DFT results

trigonal GaInSc2O6 in P-3m1, trigonal, (0001) plane strained biaxially by +2%, remaining dimensions unchanged by r2SCAN → calculated VBM–CBM gap 2.39 eV
hexagonal HfPbSi3O9 in P-6c2, hexagonal by r2SCAN → CBM effective mass 1.56 m_0
Rb2NiZn3F10 in P-1 by PBE+U → cell parameter a 6.371 Å, b lattice parameter 6.839 Å, c lattice constant 7.294 Å
ω-titanium, (11-20) biaxial strain, ε = +1.6% by PBEsol → mean density of states in a window of roughly ±0.2 eV centred on E_F 0.995 states/eV per atom, elastic strain energy 5.939 meV/atom, mean biaxial stress (tension positive) 3.632 GPa